- monoclinic HfO2, oxygen–hydrogen defect pair (O_i–H_i), total magnetic moment 1 μB for q = -2 and 0 μB for q = -3, metastable configuration at q = -3: hybrid DFT (HSE06) (remark: one charge is never the lowest (negative U); the pair isn't bound at some charges; from an extrapolated curve; such values missed their lab check) energy released on relaxing charge state -3 from the equilibrium geometry of charge state -2 to its own 3.59 eV
- alpha-quartz SiO2 (space group P3221), Al on Si's site next to Zr on Si's site, net spin 1 μB at charge 0 and 0 μB at charge -1: hybrid DFT (HSE06) (remark: the pair isn't bound at some charges; such values missed their lab check) energy released on relaxing charge state 0 from the equilibrium geometry of charge state -1 to its own 1.04 eV, Huang–Rhys S of the final charge state 0 after a vertical transition at the geometry of charge state -1 29, effective vibrational energy ħΩ of the charge 0 state along the 0/-1 configuration coordinate 27 meV, energy released on relaxing charge state -1 from the equilibrium geometry of charge state 0 to its own 1.55 eV, Huang–Rhys S of the final charge state -1 after a vertical transition at the geometry of charge state 0 41, effective vibrational energy ħΩ of the charge -1 state along the 0/-1 configuration coordinate 32 meV
- alpha-Al2O3, lead on the aluminum site (PbAl), net spin moment: 0 μB for charge +1, 1 μB for charge 0: HISS (remark: such values missed their lab check) energy released on relaxing charge state +1 from the equilibrium geometry of charge state 0 to its own 1.61 eV, Huang–Rhys S of the final charge state +1 after a vertical transition at the geometry of charge state 0 37, effective vibrational energy ħΩ of the charge +1 state along the +1/0 configuration coordinate 36 meV, energy released on relaxing charge state 0 from the equilibrium geometry of charge state +1 to its own 1.74 eV, Huang–Rhys S of the final charge state 0 after a vertical transition at the geometry of charge state +1 42, effective vibrational energy ħΩ of the charge 0 state along the +1/0 configuration coordinate 35 meV
- m-ZrO2, selenium on the oxygen site (SeO), O site type: 3 × Zr at mean 2.09 Å, spin polarization 0 μB at q = +2 and 1 μB at q = +1, metastable minimum used for q = +2: HISS (remark: it has rearranged away from the named sites; one charge is never the lowest (negative U); such values missed their lab check) energy released on relaxing charge state +2 from the equilibrium geometry of charge state +1 to its own 2.22 eV, Huang–Rhys S of the final charge state +2 after a vertical transition at the geometry of charge state +1 53, effective vibrational energy ħΩ of the charge +2 state along the +2/+1 configuration coordinate 39 meV, energy released on relaxing charge state +1 from the equilibrium geometry of charge state +2 to its own 2.07 eV, Huang–Rhys S of the final charge state +1 after a vertical transition at the geometry of charge state +2 78, effective vibrational energy ħΩ of the charge +1 state along the +2/+1 configuration coordinate 24 meV
- 4H-SiC (space group P63mc), P on C's site next to interstitial C, on the hexagonal site of C, net spin 0 μB at charge +1 and 1 μB at charge 0: DFT (r2SCAN) (remark: may be a broken-symmetry spin state; it has rearranged away from the named sites; such values missed their lab check) energy released on relaxing charge state +1 from the equilibrium geometry of charge state 0 to its own 1.20 eV, Huang–Rhys S of the final charge state +1 after a vertical transition at the geometry of charge state 0 29, effective vibrational energy ħΩ of the charge +1 state along the +1/0 configuration coordinate 40 meV, energy released on relaxing charge state 0 from the equilibrium geometry of charge state +1 to its own 0.51 eV, Huang–Rhys S of the final charge state 0 after a vertical transition at the geometry of charge state +1 9.1, effective vibrational energy ħΩ of the charge 0 state along the +1/0 configuration coordinate 50 meV
- wurtzite AlN, silver on the aluminum site (AgAl), net spin moment: 1 μB for charge -1, 0 μB for charge -2: DFT (r2SCAN) (remark: such values missed their lab check) energy released on relaxing charge state -1 from the equilibrium geometry of charge state -2 to its own 0.57 eV, Huang–Rhys S of the final charge state -1 after a vertical transition at the geometry of charge state -2 13, effective vibrational energy ħΩ of the charge -1 state along the -1/-2 configuration coordinate 32 meV, energy released on relaxing charge state -2 from the equilibrium geometry of charge state -1 to its own 0.63 eV, Huang–Rhys S of the final charge state -2 after a vertical transition at the geometry of charge state -1 16, effective vibrational energy ħΩ of the charge -2 state along the -1/-2 configuration coordinate 30 meV
- anatase TiO2, iron on the titanium site (FeTi), net spin moment: 4 μB for charge 0, 5 μB for charge -1: DFT (r2SCAN) (remark: such values missed their lab check) energy released on relaxing charge state 0 from the equilibrium geometry of charge state -1 to its own 0.96 eV, Huang–Rhys S of the final charge state 0 after a vertical transition at the geometry of charge state -1 18, effective vibrational energy ħΩ of the charge 0 state along the 0/-1 configuration coordinate 45 meV, energy released on relaxing charge state -1 from the equilibrium geometry of charge state 0 to its own 1.08 eV, Huang–Rhys S of the final charge state -1 after a vertical transition at the geometry of charge state 0 25, effective vibrational energy ħΩ of the charge -1 state along the 0/-1 configuration coordinate 38 meV